Sr(N3)2 [Fddd]
functional: Boltzmann equation in r2SCAN
share of the lattice thermal conductivity that is tunnelling between modes in r2SCAN at 300 K: 25.1 %
ratio of the best direction's lattice thermal conductivity to the worst's at 300 K by the Boltzmann equation in r2SCAN: 1.51
lattice thermal conductivity in its worst direction at 300 K by the Boltzmann equation in r2SCAN: 1.24 W/(m K)
mean width of the phonons, as a share of their frequency, in r2SCAN at 300 K: 7.7 %
mean lattice thermal conductivity at 300 K by the Boltzmann equation in r2SCAN: 1.57 W/(m K)

Sr$_{2}$GeS$_{4}$ [Ama2, No. 40]
functional: Boltzmann equation in r2SCAN
share of the lattice thermal conductivity that is tunnelling between modes in r2SCAN at 300 K: 30.98 %
ratio of the best direction's lattice thermal conductivity to the worst's at 300 K by the Boltzmann equation in r2SCAN: 1.08
lattice thermal conductivity in its worst direction at 300 K by the Boltzmann equation in r2SCAN: 0.56 W/(m K)
mean width of the phonons, as a share of their frequency, in r2SCAN at 300 K: 5.2 %
mean lattice thermal conductivity at 300 K by the Boltzmann equation in r2SCAN: 0.58 W/(m K)

tetragonal barium tungstate
functional: Boltzmann equation in r2SCAN
share of the lattice thermal conductivity that is tunnelling between modes in r2SCAN at 300 K: 8.60 %
ratio of the best direction's lattice thermal conductivity to the worst's at 300 K by the Boltzmann equation in r2SCAN: 1.19
lattice thermal conductivity in its worst direction at 300 K by the Boltzmann equation in r2SCAN: 2.22 W/(m K)
mean width of the phonons, as a share of their frequency, in r2SCAN at 300 K: 2.5 %
mean lattice thermal conductivity at 300 K by the Boltzmann equation in r2SCAN: 2.49 W/(m K)
measured: thermal conductivity = 3 W/(m K) (single crystal, 298 K)

TlLuO$_{3}$ (thallium lutetium oxide) [P6$_{3}$cm, No. 185]
functional: Boltzmann equation in r2SCAN
share of the lattice thermal conductivity that is tunnelling between modes in r2SCAN at 300 K: 11.47 %
ratio of the best direction's lattice thermal conductivity to the worst's at 300 K by the Boltzmann equation in r2SCAN: 1.53
lattice thermal conductivity in its worst direction at 300 K by the Boltzmann equation in r2SCAN: 3.84 W/(m K)
mean width of the phonons, as a share of their frequency, in r2SCAN at 300 K: 3.2 %
mean lattice thermal conductivity at 300 K by the Boltzmann equation in r2SCAN: 4.51 W/(m K)

InAg$_{2}$BS$_{4}$ [I$\bar{4}$, No. 82]
functional: Boltzmann equation in r2SCAN
share of the lattice thermal conductivity that is tunnelling between modes in r2SCAN at 300 K: 20.8 %
ratio of the best direction's lattice thermal conductivity to the worst's at 300 K by the Boltzmann equation in r2SCAN: 1.47
lattice thermal conductivity in its worst direction at 300 K by the Boltzmann equation in r2SCAN: 0.48 W/(m K)
mean width of the phonons, as a share of their frequency, in r2SCAN at 300 K: 4.2 %
mean lattice thermal conductivity at 300 K by the Boltzmann equation in r2SCAN: 0.63 W/(m K)

Hf$_{2}$CN$_{4}$ [P$\bar{3}$m1, No. 164]
functional: Boltzmann equation in r2SCAN
share of the lattice thermal conductivity that is tunnelling between modes in r2SCAN at 300 K: 5.78 %
ratio of the best direction's lattice thermal conductivity to the worst's at 300 K by the Boltzmann equation in r2SCAN: 1.18
lattice thermal conductivity in its worst direction at 300 K by the Boltzmann equation in r2SCAN: 3.21 W/(m K)
mean width of the phonons, as a share of their frequency, in r2SCAN at 300 K: 3.7 %
mean lattice thermal conductivity at 300 K by the Boltzmann equation in r2SCAN: 3.59 W/(m K)

2H-copper aluminum oxide [P6$_{3}$/mmc, No. 194]
functional: Boltzmann equation in r2SCAN
share of the lattice thermal conductivity that is tunnelling between modes in r2SCAN at 300 K: 0.35 %
ratio of the best direction's lattice thermal conductivity to the worst's at 300 K by the Boltzmann equation in r2SCAN: 1.41
lattice thermal conductivity in its worst direction at 300 K by the Boltzmann equation in r2SCAN: 55.62 W/(m K)
mean width of the phonons, as a share of their frequency, in r2SCAN at 300 K: 1.4 %
mean lattice thermal conductivity at 300 K by the Boltzmann equation in r2SCAN: 63.29 W/(m K)
measured: CuAlO2 (delafossite, R-3m): thermal conductivity = 3.5 W/(m K) (298 K, bulk material)

α-iron tetraphosphide
functional: Boltzmann equation in r2SCAN
share of the lattice thermal conductivity that is tunnelling between modes in r2SCAN at 300 K: 1.33 %
ratio of the best direction's lattice thermal conductivity to the worst's at 300 K by the Boltzmann equation in r2SCAN: 1.28
lattice thermal conductivity in its worst direction at 300 K by the Boltzmann equation in r2SCAN: 29.56 W/(m K)
mean width of the phonons, as a share of their frequency, in r2SCAN at 300 K: 0.2 %
mean lattice thermal conductivity at 300 K by the Boltzmann equation in r2SCAN: 34.41 W/(m K)